First-principles data

The (118) surface of Pt7InSi2 (space group I4/mmm) was studied in DFT (r2SCAN), where its surface energy equals 1.70 J/m².
When ZnInGaO4 (amorphous) is measured, the density is 5.9 g/cm³ (film, X-ray reflectivity). ZnInGaO4 (zinc indium gallium oxide) (space group R3m) was studied in DFT (r2SCAN), where its density equals 6.40 g/cm³, its energy above competing phases equals 22 meV/atom and its cohesive energy equals 4.46 eV/atom.
The (1 1 1) face of Co8N (cobalt nitride) (space group Fm-3m) was studied in DFT (r2SCAN), where its surface energy equals 2.01 J/m².
Within DFT (r2SCAN), the (001) surface of SrTiN2 (space group P4/nmm) is found to have a surface energy of 0.75 J/m².
Within r²SCAN+rVV10, the (1 0 1) face of LiZn2InSe4 (lithium zinc indium selenide) (space group I-42m) is found to have a surface energy of 0.60 J/m².
Within DFT (r2SCAN), K2LiGaF6 (space group Fm-3m) is found to have a density of 3.59 g/cm³, an energy above competing phases of -33 meV/atom and a cohesive energy of 4.26 eV/atom.
ilmenite-type NbNaO3 (space group R-3) was studied in derived from the RPA on formation and cohesion (on r²SCAN's orbitals), where its formation energy per O atom by the RPA equals -4.43 eV.
Within r²SCAN+rVV10, Ga2ZnGeN4 (space group I-42m) is found to have a volume of 11.3 Å³ per atom.
Within DFT (r2SCAN), Ni6AlSn (space group P4/mmm) is found to have a bulk modulus of 192 GPa.
Within DFT (r2SCAN), the Zr-Nb-Cu compound ZrNbCu (space group P4/nmm) is found to have a bulk modulus of 136 GPa.
Within DFT (r2SCAN), Nb5Se4 (niobium selenide) (space group I4/m) is found to have a bulk modulus of 122 GPa.
Nb4CoSi (niobium cobalt silicide) (space group P4/mcc) was studied in DFT (PBEsol), where its volume equals 15.6 Å³ per atom.
Within r²SCAN+U, Fe2LiNaSi4O12 (space group C2) is found to have a volume of 10.6 Å³ per atom.
In the lab, Ca2FeAlO5 (Ima2) shows a Young's modulus of 125 GPa. Ca2FeAlO5 (calcium iron aluminum oxide) (space group Ima2) was studied in r²SCAN+U, where its shear modulus equals 74 GPa and its Young's modulus equals 189 GPa.
angelellite (Fe4O11As2) was studied in derived from the RPA on the spins' coupling (on r²SCAN+U's orbitals), where its absolute difference in energy between parallel spins and the best other order by the RPA equals 146 meV per magnetic atom.
In the lab, FeBO3 (R-3c) shows a bulk modulus of 223.5 GPa (trigonal, 298 K, adiabatic, Hill average of single-crystal stiffnesses, Brillouin scattering). calcite-type FeBO3 was studied in DFT (r2SCAN), where its bulk modulus equals 193 GPa.
Within r²SCAN+U, SrFeTiP3O12 (space group R3c) is found to have a density of 3.34 g/cm³ and an energy above competing phases of 4 meV/atom.
Within DFT (r2SCAN), the (311) surface of Th2C (space group Fd-3m) is found to have a surface energy of 1.13 J/m².
Within DFT (r2SCAN), the (109) surface of SmPtGe2 (space group Immm) is found to have a surface energy of 1.15 J/m².
Within DFT (r2SCAN), the (01-15) face of Th-Ti-Al compound Th2TiAl3 (space group R-3m) is found to have a surface energy of 1.59 J/m².
Within r²SCAN+rVV10, SbS2 (space group P2_1) is found to have a bulk modulus of 20 GPa.
CuHg2GaS4 (copper mercury gallium sulfide) (space group I-4) was studied in DFT (r2SCAN), where its volume equals 22.0 Å³ per atom.
Within r²SCAN+rVV10, K2Sn2S5 (potassium tin sulfide) (space group C2/c) is found to have a volume of 26.1 Å³ per atom.
Within DFT (r2SCAN), the (1 1 0) face of Y-Mo-Fe compound YMoFe11 (space group Imm2) is found to have a surface energy of 2.28 J/m².
Within r²SCAN+rVV10, Mg2ZnTe3 (magnesium zinc telluride) (space group Cc) is found to have a net moment of 0.00 μB per atom.
Within DFT (r2SCAN), Zr5HgPb3 (space group P63/mcm) is found to have an energy of formation of -0.39 eV per atom.
The (1 1 0) face of NaGaTe2 (sodium gallium telluride) (space group I4/mcm) was studied in r²SCAN+rVV10, where its surface energy equals 0.29 J/m².
Ca2HgSb (calcium mercury antimonide) (space group Amm2) was studied in r²SCAN+rVV10, where its shear modulus equals 28.1 GPa and its Young's modulus equals 70 GPa.
Within derived from the RPA on the spins' coupling (on r²SCAN+U's orbitals), γ-FeO2H (space group Cmc2_1) is found to have a lead of the best antiparallel order over parallel spins by the RPA of 94 meV per magnetic atom.
The (11-20) face of CrS (chromium sulfide) (space group P6_3/mmc) was studied in DFT (r2SCAN), where its work function equals 4.63 eV.
Within r²SCAN+rVV10, the (110) surface of Al2BiSb (space group I-42d) is found to have an ionization potential of 4.79 eV.
Li6ZnCl8 (lithium zinc chloride) (space group Fm-3m) was studied in DFT (r2SCAN), where its volume equals 17.9 Å³ per atom.